## tetragonal Nb5Se4(110)/monoclinic BiVO4(11-1) interface
r2SCAN+rVV10 results
minimum interfacial distance: 2.03 Å
potential step due to the interface dipole: -0.32 eV

## Pd(001) on WO3(−101) (monoclinic tungsten trioxide structure)
r2SCAN+rVV10 with HSE06 band edges results
n-type Schottky barrier height: 0.11 eV

## NbSi2/CdS(10-10) interface
r2SCAN with HSE06 band edges results
remark: this method failed a lab check: a barrier's change between two contacts on one III–V crystal; this method failed a lab check: a barrier's change between two nitrides or other such compounds on Si or Ge
n-type Schottky barrier height: 0.07 eV
p-type Schottky barrier height: 2.09 eV

## monoclinic ScAl3N4(010) [wurtzite (11-20)] with a cubic Ge(110) overlayer
r2SCAN+rVV10 with HSE06 band edges results
barrier height for holes going from Ge to ScAl3N4: 2.94 eV
barrier height for electrons going from ScAl3N4 to Ge: -1.43 eV

## hexagonal Er(0001)/tetragonal Ba2ZrO4(001) interface
r2SCAN+rVV10 results
minimum interfacial distance: 2.18 Å
potential step due to the interface dipole: 3.07 eV

## hexagonal Pt2B(10-10) on top of orthorhombic Sr2Sn(001)
r2SCAN+rVV10 with HSE06 band edges results
remark: this method failed a lab check: a barrier's change between two metals on one substrate
n-type Schottky barrier height: 0.61 eV
p-type Schottky barrier height: -0.09 eV

## cubic Ta(111)/rhombohedral BaNiF6(11-20) interface
r2SCAN+rVV10 results
minimum interfacial distance: 1.94 Å
potential step due to the interface dipole: -3.09 eV

## F-43m BeTe(100) on P-4m2 InGaAs2(001) [zincblende (100)], fit 4
r2SCAN+rVV10 with dielectric-dependent hybrid r2SCAN band edges results
remark: not checked against measurements
barrier height for holes going from BeTe to InGaAs2: -0.26 eV
barrier height for electrons going from InGaAs2 to BeTe: 1.87 eV

## tetragonal HfSiO4(110) with a tetragonal AgGaTe2(110) overlayer
r2SCAN+rVV10 with HSE06 band edges results
barrier height for holes going from AgGaTe2 to HfSiO4: 4.30 eV
barrier height for electrons going from HfSiO4 to AgGaTe2: -1.93 eV

## Mo0.5W0.5Se2 on WTe2
r2SCAN+rVV10 with HSE06 band edges results
remark: this method failed a lab check: barrier for holes
barrier height for holes going from WTe2 to Mo0.5W0.5Se2: 0.699 eV

## Re(0001) on Li-ended LiAlO2(101) (γ-LiAlO2 structure)
r2SCAN+rVV10 with HSE06 band edges results
n-type Schottky barrier height: 2.73 eV

## rhombohedral PtCoO2(0001) on top of trigonal CaZn2P2(10-11)
r2SCAN+rVV10 with HSE06 band edges results
remark: this method failed a lab check: a barrier's change between two metals on one substrate
n-type Schottky barrier height: 0.59 eV
p-type Schottky barrier height: 0.90 eV

## HfSr on amorphous Al2O3
DFT (r2SCAN) results
remark: a learned potential made the glass
vacuum WF of the gate electrode with the dielectric removed: 2.578 eV
unrelaxed work of separation: 2.660 J m-2

## rhombohedral B(10-11)/trigonal CaMg2As2(0001) interface
r2SCAN+rVV10 results
work of separation per unit area: 1.83 J m-2
minimum interfacial distance: 2.17 Å
potential step due to the interface dipole: 1.75 eV

## Na(110) deposited on B-ended aluminium diboride-structured ScB2(11−21)
r2SCAN+rVV10 results
interface separation energy: 1.65 J m-2
Wad (capped at 2γ_metal): 0.53 J m-2
Young–Dupré contact angle: 0 degrees
equilibrium interfacial distance d0: 1.85 Å

## Ia-3 La2O3(110) on R-3m LiCoO2(10-14)
r2SCAN+rVV10 with HSE06 band edges results
barrier height for holes going from La2O3 to LiCoO2: -0.42 eV
barrier height for electrons going from LiCoO2 to La2O3: 0.24 eV